tetragonal Al₇Sr₂Si in P4̄m2, #115, neutral interstitial strontium, 40 atoms per supercell, pure elements as reference by r2SCAN => energy of formation 3.8 eV
cubic Nb₂F₅ in Im3̄m, #229, neutral vacancy on the fluorine sublattice (site 2 of 2), supercell size: 42 atoms, chemical potential limit: Nb-rich by PET-MAD-S 1.6 (machine-learned potential) => energy of formation 1.8 eV
monoclinic In₃Zn₈La₃ in C2/m, #12, neutral interstitial oxygen, 28 atoms per supercell, pure elements as reference by HSE06 (remark: doubtful: it includes the strain energy of another functional's geometry) => energy of formation -2.7 eV
RuI3 in P63/mcm, neutral I-on-Ru antisite, 24-atom cell, I-rich by r2SCAN+rVV10 (remark: doubtful: the reference from which the result counts may be unsound) => energy of formation 0.1 eV
CdS in R3m, neutral S vacancy (site 2 of 4), 32-atom cell, Cd-rich by r2SCAN => energy of formation 1.4 eV
tetragonal CuPt₄Y₂Ge₃ in P4̄m2, #115, neutral vacancy on the platinum sublattice (site 2 of 3), 30 atoms per supercell, pure elements as reference by SevenNet-0 (machine-learned potential) (remark: doubtful: it relaxed to a cell whose proportions differ from the given one's by over 8%) => energy of formation 0.9 eV
monoclinic Sn₂ZrHfS₈ in P2/m, #10, neutral interstitial copper, 24 atoms per supercell, pure elements as reference by HSE06+D3(BJ) (remark: doubtful: it includes the strain energy of another functional's geometry) => energy of formation -0.5 eV
tetragonal PtRhScY in P4mm, #99, neutral vacancy on the scandium sublattice, 32 atoms per supercell, pure elements as reference by PET-OMat-S (machine-learned potential) => energy of formation 3.1 eV
monoclinic InNaP in C2/m, #12, neutral interstitial phosphorus, 36 atoms per supercell, pure elements as reference by r2SCAN (remark: doubtful) => energy of formation 1.0 eV
CuF3 in P6322, neutral O interstitial, 24-atom cell, Cu-rich by r2SCAN (remark: doubtful) => energy of formation -0.2 eV
TaCu2Al in P4mm, neutral Al-on-Ta antisite, 32-atom cell, from the pure elements by OFR2 (remark: doubtful: it includes the strain energy of another functional's geometry) => energy of formation 0.1 eV
tetragonal Al₄CuRu₃ in P4/mmm, #123, neutral vacancy on the ruthenium sublattice (site 3 of 3), 32 atoms per supercell, pure elements as reference by PBEsol => energy of formation 1.4 eV
monoclinic VMg₅O₆ in C2/m, #12, neutral vacancy on the magnesium sublattice (site 1 of 3), 36 atoms per supercell, pure elements as reference by r2SCAN (remark: doubtful) => energy of formation 2.1 eV
Cs2SiH6 in Fm-3m, neutral Cs vacancy, 36-atom cell, from the pure elements by HSE06 (remark: doubtful: it includes the strain energy of another functional's geometry) => energy of formation 4.1 eV
tetragonal Al₅RhTi in P4/mmm, #123, neutral vacancy on the rhodium sublattice, 28 atoms per supercell, pure elements as reference by LDA (remark: doubtful: it includes the strain energy of another functional's geometry) => energy of formation 3.2 eV
tetragonal Mo₅VGe₂ in P4̄m2, #115, neutral vacancy on the vanadium sublattice, 32 atoms per supercell, pure elements as reference by LDA (remark: doubtful: it includes the strain energy of another functional's geometry) => energy of formation 3.0 eV
monoclinic Nb₅Ta₆ in C2/m, #12, neutral niobium antisite on the tantalum site (site 1 of 3), supercell size: 33 atoms, chemical potential limit: Ta-rich by PBEsol => energy of formation 0.0 eV
trigonal AlGaSeS in P3̄m1, #164, neutral vacancy on the sulfur sublattice, 32 atoms per supercell, pure elements as reference by r2SCAN+D3(BJ) (remark: doubtful: the cell, or its vacuum, may be too small for this result) => energy of formation 3.3 eV
triclinic Pb₈S₄Se₃Te in P1̄, #2, neutral vacancy on the lead sublattice (site 2 of 4), 32 atoms per supercell, pure elements as reference by HSE06 (remark: doubtful: it includes the strain energy of another functional's geometry) => energy of formation 2.6 eV
trigonal BiSrCsBr₆ in P312, #149, neutral vacancy on the bromine sublattice, 27 atoms per supercell, pure elements as reference by r2SCAN => energy of formation 2.8 eV
monoclinic Ta₄CN in C2/m, #12, neutral interstitial hydrogen, 36 atoms per supercell, pure elements as reference by WC (remark: doubtful: it includes the strain energy of another functional's geometry) => energy of formation -0.2 eV
hexagonal Au₄Mg₆Sr in P6̄m2, #187, neutral interstitial oxygen, 33 atoms per supercell, pure elements as reference by MACE-MPA-0 (machine-learned potential) => energy of formation -3.3 eV
monoclinic Al₄GaN₅ in Cm, #8, neutral interstitial fluorine, 50 atoms per supercell, pure elements as reference by LDA (remark: doubtful: it includes the strain energy of another functional's geometry) => energy of formation 0.6 eV
Au3Ag2In4 in P3m1, neutral Ag-on-Au antisite (next to 1 Ag and 7 In), 36-atom cell, from the pure elements by PET-MAD-S 1.6 (machine-learned potential) => energy of formation 0.8 eV